Simulation summary

| compound | symmetry | system | functional | mean Fermi velocity v$_F$ [×10⁵ m/s] |
|---|---|---|---|---|
| La$_7$Ni$_3$ | P6$_3$mc | crystal structure from r2SCAN | r²SCAN + spin-orbit coupling | 2.05 |
| CaCu5-type SrCu$_5$ | - | crystal structure from r2SCAN | DFT-r2SCAN | 7.51 |